YMnAu<sub>4</sub> (space group P4/mmm, tetragonal), (110) facet, 7.5 Å thick layer / GGA-PBEsol / surface energy per unit area: 1.02 J m-2
NbPt<sub>6</sub>Sn (space group P4/mmm, tetragonal), neutral platinum-on-niobium antisite defect, 32-atom host supercell, chemical potentials taken from the elemental phases / r2SCAN+SOC / defect formation energy: 1.91 eV